Simulation summary

With LAK ΔSCF on r²SCAN geometries, we obtain for an O atom (neighbours Ga at 1.90 Å (which has 5 O), Ga at 1.91 Å (5 O), In at 2.15 Å (5 O)) in amorphous InGaO_x (In/Ga = 1/2) (defect-free, quenched sample 5) (remark: not checked against measurements; a learned potential made the glass) a core-level O 1s binding-energy shift (relative to its element's mean in the defect-free film) of -0.67 eV.